First-principles data

BPd6Sc2 (No. 225) by r2SCAN (remark: doubtful: the average over energy may be far from the value at the Fermi level itself, and can even change the other way) → DOS within ~0.2 eV of EF 0.685 states/eV per atom
Al6Ga2Mn (No. 174) by PBEsol+DMFT → largest local d moment surviving at long times in the paramagnet 0.293 μB, max. d-shell μ_inst 1.897 μB, m*/m_band 1.159
anatase-type zirconia (No. 141) by LDA (remark: doubtful: it includes the strain energy of another functional's geometry) → total-energy difference E − E_P3121 -422.3 meV per atom
Al4W (No. 87) by MACE-MPA-0 (machine-learned potential) (remark: doubtful: the cell is unstable against strain in DFT) → single-crystal elastic constant C44 120.6 GPa, Poisson's ratio (Hill) 0.259, longitudinal wave velocity of the polycrystalline aggregate 6.627 km/s, speed of sound (shear waves, polycrystal) 3.781 km/s, θD^el 511.9 K
Ba3O6OsSb2 (No. 164) by r2SCAN → DOS within ~0.4 eV of EF 0.359 states/eV per atom
CaCrMoO6 (Cm) by PBEsol+DMFT → largest local d moment surviving at long times in the paramagnet 1.833 μB, max. d-shell μ_inst 2.258 μB
Mo5Ti3 (No. 65) by EAM (force field) → arithmetic mean of the Voigt and Reuss shear moduli 93.35 GPa, Young's modulus E in the Hill approximation 241.2 GPa, Poisson's ratio (Hill) 0.292, longitudinal wave velocity of the polycrystalline aggregate 6.303 km/s, speed of sound (shear waves, polycrystal) 3.418 km/s, θD^el 448.8 K
GeSn6C (R3m), at 8 GPa by HSE06 → DOS within ~0.2 eV of EF 0.220 states/eV per atom
Ba2AgSbO6 (I4/m), +2.4% uniaxial strain along [001], other dimensions held by SCAN0 → calculated Eg^dir 3.150 eV
AlBN2 (No. 156) by r²SCAN+rVV10 → calculated energy gap 2.57 eV
BaCuInS3 (No. 63) by HSE06 → calculated Eg^dir 1.472 eV, median optical transition energy E_med 6.378 eV
AgCo2Cu2In (No. 156) by PET-OMat-S (machine-learned potential) → formation energy 0.27 eV/atom
AgAuNa2Se2 (No. 187) by PET-OMat-S (machine-learned potential) → arithmetic mean of the Voigt and Reuss shear moduli 11.44 GPa, Young's modulus E in the Hill approximation 30.88 GPa, single-crystal elastic constant C11 88.13 GPa, single-crystal elastic constant C12 65.40 GPa, single-crystal elastic constant C13 11.56 GPa, single-crystal elastic constant C33 30.21 GPa
stannite-type copper zinc silicon sulfide by r2SCAN → strong optical absorption onset E_onset at 10 μm⁻¹ 2.967 eV, reflectance R at λ = 589 nm 23.70 %, index of refraction at 589 nm 2.895, k at 589 nm 0.070, index of refraction at 193 nm 2.411, k at 193 nm 1.476
CoFe6Mn (No. 123), -1.5% uniaxial strain parallel to [001] by MEAM (force field) → strain-induced change in total energy 1.141 meV per atom, axial stress under uniaxial loading (tensile positive) -2.107 GPa
AsCo3O8 (No. 166), at a pressure of 20 GPa by v2-sregTM → DOS within ~0.4 eV of EF 0.492 states/eV per atom, spin polarization ratio near the Fermi energy -80.69 %, maximum local spin moment 0.519 μB